Calculated properties

strontium hafnium telluride Sr2HfTe4 [Pbam, No. 55], (201) face
functional: r2SCAN+rVV10
γ_surf: 0.43 J/m^2

magnesium zinc chloride MgZnCl4 [I4_1cd, No. 110], (112) face
functional: r²SCAN
γ_surf: 0.15 J/m^2

Li3Ag2F4 [P-3m1], (01-13) surface
functional: r²SCAN
γ_surf: 0.49 J/m^2

Ti3HfAlMg3N8(01-12) slab [R-3m, No. 166]
functional: PBEsol
γ_surf: 1.28 J/m^2

Zn2SiS2(152) slab [Imm2, No. 44]
functional: r²SCAN
γ_surf: 0.68 J/m^2

HgAg2GeTe3S(11-2) slab [Cm, No. 8]
functional: r2SCAN+rVV10
γ_surf: 0.39 J/m^2

HfSn3O8 [Cmmm], (010) surface
functional: r²SCAN
γ_surf: 1.24 J/m^2

Ga2HgSiSb4(110) slab [I-42m, No. 121]
functional: r²SCAN
γ_surf: 0.50 J/m^2

GaTl2Ge2Si2BO12(100) slab [I-4, No. 82]
functional: r²SCAN
γ_surf: 1.12 J/m^2

Zn3SbTe2(01-13) slab [P3m1, No. 156]
functional: r2SCAN+rVV10
γ_surf: 0.47 J/m^2

hafnium zirconium nitride HfZr2N4 [Fd-3m, No. 227], (311) face
functional: r²SCAN
γ_surf: 1.96 J/m^2

zirconium nitride Zr6N5 [C2/m, No. 12], (10-1) face
functional: r²SCAN
γ_surf: 1.60 J/m^2

scandium aluminum oxide Sc4AlO3 [P6_3/mmc, No. 194], (10-11) face
functional: r²SCAN
γ_surf: 1.42 J/m^2

Er-Hf-Ru compound ErHf3Ru4 [Im-3m, No. 229], (321) face
functional: r²SCAN
γ_surf: 2.54 J/m^2

Be2CuBS4(110) slab [I-4, No. 82]
functional: r²SCAN
γ_surf: 1.05 J/m^2

scandium zirconium telluride Sc2Zr3Te6 [P-31m, No. 162], (11-21) face
functional: r2SCAN+rVV10
γ_surf: 0.87 J/m^2